Calculated properties

AgSb4Te7 (space group No. 164) / r²SCAN+rVV10 / elastic constant C11: 66.2 GPa / elastic constant C12: 25.2 GPa / elastic constant C13: 22.4 GPa / elastic constant C33: 37.7 GPa / elastic constant C44: 13.3 GPa / elastic constant C14: 4.3 GPa